DFT results

Crystal	Case	Theory	Remark	Result
Si–N bond cleavage by HF together with H₃O⁺ in the silicon nitride cluster model Si(OH)₃-NHSi(NH₂)₃ in aqueous solution	microsolvated by 3 additional H2O, c(preassociated etchant) = 1 mol/L, associative path	r2SCAN-D4/SMD//B3LYP-D4	this method missed its lab check; ωB97M-V's Si-N barriers are far below those from measured etch rates	activation free energy at 25 °C (largest rise from the reactants or any earlier minimum) 32.7 kJ/mol; log10 of the Eyring rate constant per bond (s⁻¹) at 25 °C and 1 M preassociated etchant 7.1
aqueous cleavage of the Si-O bond of Si(CH3)(OH)2-OH (a cluster model of a low-k organosilicate) by OH⁻	extra explicit waters: 3, etchant: 1 M, mechanism: associative	LC-ωPBE-D3(BJ)/SMD//B3LYP-D4	this method missed its lab check	activation free energy at 25 °C (largest rise from the reactants or any earlier minimum) 57.7 kJ/mol; log10 of the Eyring rate constant per bond (s⁻¹) at 25 °C and 1 M etchant 2.7